Computed values

2H-WSe2 [P63/mmc], Zn on W's site by DD-RSH-CAM (remark: a charge may not be stable) -> (+1/0) thermodynamic transition level above the valence band edge 0.01 eV, donor ionization energy (+1/0) 1.50 eV
P at the Σ5 (310)[001] symmetric tilt grain boundary in fcc Cu, one solute atom per 0.81 nm² by r2SCAN (remark: only its sign was checked against measurements) -> Rice-Wang embrittlement energy per solute atom, signed negative for embrittlers and positive for cohesion enhancers, solute at its lowest-energy site on either fracture surface -0.87 eV, change in work of separation per area, solute in the most favourable surface site on either side of the fracture -0.17 J/m²
dissociative ionization of gas-phase AgCl(C2H4) by electron impact to give Ag(C2H4)⁺ + Cl + 2e⁻ by PBE0-D3(BJ)//ωB97X-D3(BJ) (remark: not checked against measurements) -> thermochemical threshold at 0 K 10.25 eV
Mo2N [I4_1/amd], freestanding 0.79-nm-thick (001)-oriented thin film, 12 atomic layers by PBEsol on rescaled r²SCAN geometries (remark: not checked against measurements) -> energy ΔE above the bulk crystalline phase (T = 0 K) 0.360 eV per atom, excess energy normalized by the nominal surface area at 0 K 1.93 J/m²
N on O's site in amorphous InGaZnO4, at an O site originally bonded to Ga at 1.92 Å, Zn at 1.94 Å, Zn at 1.99 Å, Zn at 2.06 Å, Fermi level at the conduction band minimum, against ½N2 and ½O2 by HSE06 (relaxed in HSE06) (remark: a learned potential made the glass; not checked against measurements, and a related check on crystals missed; one site in one model) -> defect formation energy E^f[X^q] for q = +1 5.98 eV, defect formation energy E^f[X^q] for q = 0 4.91 eV, defect formation energy E^f[X^q] for q = -1 3.53 eV
zinc-blende AlP [F-43m], interstitial Mo, in the growth that favours it most, with chemical potentials relative to the elements of -0.32 eV for Mo by r²SCAN with HSE06 band edges (remark: a lower state may be missing; not checked against measurements) -> formation energy in the +2 charge state with the Fermi level at the valence band maximum 1.21 eV, formation energy in the +1 charge state with the Fermi level at the valence band maximum 1.86 eV, formation energy in the 0 charge state with the Fermi level at the valence band maximum 3.12 eV, formation energy with the Fermi level at midgap 3.00 eV
hydrogen-covered silicon (001) 2×1 surface, reaction BH3(g) + H* → BH2* + H2(g) (exchange with a surface group; the two bonds swap partners) at a surface Si atom, 2.36 nm² cell by r²SCAN+rVV10 (remark: not checked against measurements; other bonds change too) -> ΔE_rxn from the separated reactants to the separated products -0.14 eV
Si2ON2 [Cmc21], Ru on Si's site by r²SCAN with HSE06 band edges (remark: a charge may not be stable; a further charge may be stable; the carriers may be the host's own) -> most positive thermodynamically stable charge state 2 e, lower end of the stable charge-state range -4 e